{"formula": "AgCuTh₂N₂Te₂", "sg": "P4̄m2, No. 115", "xc": "DFT (r2SCAN)", "bulk modulus [GPa]": 78}
{"formula": "CaAgF4", "sg": "I4/mcm", "xc": "hybrid DFT (HSE06)", "net spin moment [μB/atom]": 0.00}
{"formula": "Sr6C", "sg": "C2/m", "xc": "DFT (r2SCAN)", "remark": "the magnetic order is undecided", "net spin moment [μB/atom]": 0.10}
{"formula": "Hf₇Si", "sg": "Pnma, No. 62", "xc": "DFT (r2SCAN)", "net spin moment [μB/atom]": 0.00}
{"formula": "Re₃HSe₄", "sg": "C2/m, No. 12", "case": "(100) surface", "xc": "r2SCAN+rVV10", "surface energy σ [J/m^2]": 0.46}
{"formula": "calcite-type SrCO₃", "expt.": "SrCO3 (Pnma): density = 3.7 g/cm³ (288 to 298 K)", "xc": "DFT (r2SCAN)", "ρ [g cm⁻³]": 3.40, "E_compound − E_competing phases [meV/atom]": 53, "cohesive energy per atom [eV/atom]": 6.00}
{"formula": "SrC3", "sg": "C2/m", "xc": "r2SCAN+rVV10", "V/N [Å3/atom]": 15.3}
{"formula": "YMn₄C₄", "sg": "I4/m, No. 87", "case": "(121) surface", "xc": "DFT (r2SCAN)", "surface energy σ [J/m^2]": 1.72}
{"formula": "Y3Fe2Si4", "sg": "Amm2", "xc": "DFT (r2SCAN)", "V/N [Å3/atom]": 18.4}
{"formula": "Sc₅MgSi", "sg": "Pbcm, No. 57", "xc": "DFT (r2SCAN)", "V/N [Å3/atom]": 22.8}
{"formula": "Fe₆AlTi₄O₁₆(AsO₄)", "sg": "C2, No. 5", "xc": "r2SCAN+U", "elastic shear modulus [GPa]": 50, "Young modulus [GPa]": 132}
{"formula": "CaCu₃MnTc₃O₁₂", "sg": "R3̄, No. 148", "xc": "r2SCAN+U+rVV10", "V/N [Å3/atom]": 10.2}
{"formula": "Al₂VO₅", "sg": "Cmcm, No. 63", "xc": "r2SCAN+U", "formation energy [eV/atom]": -3.01}
{"formula": "Bi₃GaTe₆", "sg": "Cm, No. 8", "xc": "r2SCAN+rVV10", "formation energy [eV/atom]": -0.27}
{"formula": "VBS₃", "sg": "R3̄, No. 148", "xc": "r2SCAN+rVV10", "remark": "the magnetic order is undecided", "maximum on-site magnetic moment [μ_B]": 1.67, "magnetization [T]": 0.00}
{"formula": "ClF5", "sg": "Pnma", "xc": "DFT (r2SCAN)", "bulk modulus [GPa]": 5}
{"formula": "TiTa₂V₂C₄As", "sg": "P6₃/mmc, No. 194", "xc": "DFT (r2SCAN)", "V/N [Å3/atom]": 11.2}
{"formula": "HfAgSn₂", "sg": "C2, No. 5", "xc": "DFT (r2SCAN)", "V/N [Å3/atom]": 21.3}
{"formula": "Fe₉Si", "sg": "I4₁/a, No. 88", "case": "(121) surface", "xc": "DFT (r2SCAN)", "E_vac − E_F [eV]": 4.30}
{"formula": "Ge₃N₄", "sg": "R3̄m, No. 166", "case": "(0001) surface", "xc": "DFT (r2SCAN)", "ionization potential (IP) [eV]": 7.02}
{"formula": "Cu₅NbO₄", "sg": "P1, No. 1", "xc": "PET-MAD, harmonic, on a structure that the potential relaxed and DFT didn't", "frequency of the softest zone-centre optic mode with a machine-learning interatomic potential (negative when imaginary) [cm⁻¹]": 7, "ML-potential frequency of the top Gamma-point phonon excluding the LO shift [cm⁻¹]": 905, "lowest phonon frequency at cell-doubling wavevectors from a machine-learning potential (negative if imaginary) [cm⁻¹]": -28, "wavenumber of the largest imaginary mode from a machine-learned force field (written as negative, 0 if absent) [cm⁻¹]": -28, "upper limit of the phonon spectrum predicted by an ML potential [cm⁻¹]": 959}
{"formula": "GaTi₃O₆", "sg": "Cmmm, No. 65", "xc": "r2SCAN+U", "calculated band gap [eV]": 0.00}
{"formula": "Ba₅Sb₄", "sg": "Cmce, No. 64", "xc": "r2SCAN+rVV10", "net spin moment [μB/atom]": 0.00}
{"formula": "CdI2-type HfSe₂", "xc": "r2SCAN+rVV10", "formation energy [eV/atom]": -1.54}
{"formula": "BaMoO₃", "sg": "R3̄m, No. 166", "case": "double counting: following, bands: pbesol, kelvin: 600", "xc": "PBEsol+DMFT at 600 K, paramagnetic", "DMFT gap in the paramagnetic phase [eV]": 0.0, "m*/m_band (DMFT)": 1.56, "DMFT electronic specific heat coefficient per formula unit [mJ/(mol K²)]": 9.9, "largest screened local moment along one axis from paramagnetic DMFT [μ_B]": 0.56, "largest instantaneous local magnetic moment along one axis from DMFT [μ_B]": 1.73}
{"formula": "MgFe₁₀V₆O₂₄", "sg": "C2/m, No. 12", "case": "(001) surface", "xc": "DFT (r2SCAN)", "E_vac − E_F [eV]": 4.71}
{"formula": "Ta₃W", "sg": "P4/nmm, No. 129", "xc": "DFT (r2SCAN)", "ρ [g cm⁻³]": 17.32, "E_compound − E_competing phases [meV/atom]": 13, "cohesive energy per atom [eV/atom]": 8.01, "N(E_F) [per eV per atom]": 1.05}
{"formula": "SbAsSe₄", "sg": "C2/m, No. 12", "xc": "r2SCAN+rVV10", "calculated E_g (direct) [eV]": 0.63}
{"formula": "Sr₂IrO₅", "sg": "P2₁/c, No. 14", "xc": "DFT (r2SCAN)", "maximum on-site magnetic moment [μ_B]": 1.04, "magnetization [T]": 0.00, "energy advantage of parallel spin alignment over the best alternative arrangement [meV per magnetic atom]": -32}
{"formula": "DyV8O12", "sg": "C2/c", "xc": "r2SCAN+U", "ρ [g cm⁻³]": 5.32, "E_compound − E_competing phases [meV/atom]": 68}
{"formula": "HfTiSe₃", "sg": "P3̄1c, No. 163", "xc": "r2SCAN+rVV10", "formation energy [eV/atom]": -1.44}
{"formula": "MnGa", "sg": "P21", "xc": "DFT (r2SCAN)", "ρ [g cm⁻³]": 6.95, "E_compound − E_competing phases [meV/atom]": 103, "cohesive energy per atom [eV/atom]": 3.17, "N(E_F) [per eV per atom]": 0.54}